Simulation summary

Compound; Space group; Case; measured; Functional; Result
chalcopyrite CdSiAs₂; #122; -; density = 5.12 g/cm³ (chalcopyrite, 298 K, X-ray); r2SCAN+rVV10; "density 5.09 g/cm³; energy above competing phases -48 meV/atom; cohesive energy 3.26 eV/atom"
rhombohedral Sr₂YN₂Cl; #166; -; -; r2SCAN; "density 4.66 g/cm³; energy above competing phases 86 meV/atom; cohesive energy 4.78 eV/atom"
monoclinic Cs₂TlNiO₄; #12; -; -; r2SCAN+U; "density 5.79 g/cm³; energy above competing phases 52 meV/atom"
monoclinic K₂CrO₃; #15; -; -; r2SCAN+U; density 3.22 g/cm³
tetragonal Ca₂MnFeSn₂; #129; -; -; r2SCAN; "density 4.84 g/cm³; energy above competing phases 115 meV/atom; cohesive energy 3.50 eV/atom; states at Fermi level 0.03 per eV per atom"
monoclinic SrPbP₂S₆; #4; -; -; r2SCAN+rVV10; "density 3.89 g/cm³; energy above competing phases 1 meV/atom; cohesive energy 4.01 eV/atom"
cubic RbCuBr₃; #221; -; -; PBEsol; "density 4.93 g/cm³; states at Fermi level 0.32 per eV per atom"
monoclinic YNi₃CuAl; #10; -; -; r2SCAN; "density 6.96 g/cm³; energy above competing phases 8 meV/atom; cohesive energy 4.71 eV/atom; states at Fermi level 0.60 per eV per atom"
triclinic Li₃B₂Cl₉; #2; -; -; r2SCAN+rVV10; "density 2.00 g/cm³; energy above competing phases 26 meV/atom; cohesive energy 3.65 eV/atom"
orthorhombic Lu₁₃Ni₂Ga₃; #71; no spin; -; r2SCAN; "density 9.79 g/cm³; cohesive energy 4.40 eV/atom; states at Fermi level 1.121 per eV per atom"
tetragonal CsMn₂SbS; #107; -; -; r2SCAN; "density 4.70 g/cm³; energy above competing phases -25 meV/atom; cohesive energy 3.36 eV/atom"
Cs10Ni2O4Te3; Pmmm; -; -; PBE; "density 4.17 g/cm³; energy above competing phases 118 meV/atom; cohesive energy 2.89 eV/atom"
orthorhombic ScSCl; #59; -; -; PBE; "density 2.29 g/cm³; energy above competing phases -6 meV/atom; cohesive energy 4.92 eV/atom"
trigonal LiCoPdF₆; #163; -; -; r2SCAN; "density 4.82 g/cm³; cohesive energy 3.92 eV/atom"
orthorhombic Yb₂SnS₄; #65; -; -; r2SCAN; "density 5.77 g/cm³; energy above competing phases 17 meV/atom; cohesive energy 4.36 eV/atom; states at Fermi level 1.39 per eV per atom"
Mg2HgF6; Pnma; -; -; r2SCAN; "density 5.55 g/cm³; energy above competing phases 19 meV/atom; cohesive energy 4.09 eV/atom"